r²SCAN run on monoclinic HfO2, complex formed by a scandium atom occupying a hafnium lattice site and a tantalum atom occupying a hafnium lattice site (ScHf–TaHf), charge 0 (remark: such values missed their lab check, which had only other elements) finished: initial-state Hf 4f binding-energy shift from the perfect crystal (one atom 3.3 Å from the defect's centre) = 0.04 eV, initial-state Hf 4f binding-energy shift from the perfect crystal (one atom 4.4 Å from the defect's centre) = -0.10 eV
r²SCAN run on HfZrO4 [Pc, no. 7], complex formed by a carbon atom occupying an oxygen lattice site and an yttrium atom occupying a zirconium lattice site (CO–YZr), polar orthorhombic phase, Hf and Zr in alternate (001) planes, charge +1, on the O site with 2 Zr at 2.04 to 2.16 Å and 1 Hf at 2.13 Å (remark: such values missed their lab check, which had only other elements; the frozen core may make Hf's shifts 10 to 20% too large) finished: initial-state Hf 4f binding-energy shift from the perfect crystal (one atom 2.7 Å from the defect's centre) = -0.43 eV, initial-state Hf 4f binding-energy shift from the perfect crystal (one atom 2.9 Å from the defect's centre) = -0.17 eV
r²SCAN run on HfSiO4 [I4_1/amd, no. 141], vanadium atom occupying a hafnium lattice site, charge +1 (remark: such values missed their lab check, which had only other elements; the frozen core may make Hf's shifts 10 to 20% too large) finished: initial-state Hf 4f binding-energy shift from the perfect crystal (mean over 2 atoms 3.6 Å from the defect's centre) = 0.27 eV